Task: estimate the r²SCAN+U result for orthorhombic Fe1 Ga1 H2 O4 in Fdd2, No. 43.
Answer: formation enthalpy -1.61 eV atom⁻¹